CeRu2P2 (I4/mmm) | PET-OMat-S (machine-learned potential) | atomic volume: 16.2 Å^3/atom
C$_{4}$S$_{6}$ (No. 14), -2% (010) biaxial strain | TASK | directionally averaged hole effective mass (harmonic mean): 2.471 mₑ
Ba$_{2}$CaB$_{6}$O$_{12}$ (No. 148) | mBJ | CBM effective mass: 0.67 mₑ
Hf2Nb2WC5 (R3m) | r2SCAN | atomic volume: 11.5 Å^3/atom
WIrNi$_{4}$ (No. 216), (001) plane strained biaxially by -1.5%, remaining dimensions unchanged | MACE-MPA-0 (machine-learned potential) | ΔE vs. the undeformed cell: 13.12 meV/atom | mean in-plane stress (negative in compression): -12.16 GPa
Hf$_{6}$C$_{2}$B (No. 162), ordering with P-31m symmetry, 33% of pairs unlike | r2SCAN | ΔH$_{f}$: -0.63 eV atom⁻¹
CaFeOTe (No. 11) | SCAN | net magnetization: 0.00 μB per atom
NbMoW$_{5}$ (No. 8), -3% (001) biaxial strain | r2SCAN | DOS near E$_{F}$ (about ±0.2 eV): 0.388 states/eV per atom | ΔE vs. the undeformed cell: 43.79 meV/atom | mean in-plane stress (negative in compression): -14.62 GPa
NiZn$_{2}$O$_{4}$ (No. 74), -0.75% (010) biaxial strain | r2SCAN | lattice parameter a: 5.717 angstrom | length of lattice vector b: 5.832 angstrom | cell parameter along the c axis: 8.454 angstrom | calculated density: 5.973 g/cm^3 | ⟨d$_{NN}$⟩: 1.908 angstrom | shortest center-to-vertex distance in the Ni coordination polyhedron: 1.864 angstrom
C10H10Cl2HgN6O2 (P-1) | GW (G₀W₀@PBE) | computed band gap: 4.94 eV
Y$_{4}$BiS$_{3}$ (No. 139) | LDA | atomic volume: 22.3 Å^3/atom
MgCr$_{2}$TaO$_{6}$ (No. 146) | PBEsol | net magnetization: 0.50 μB per atom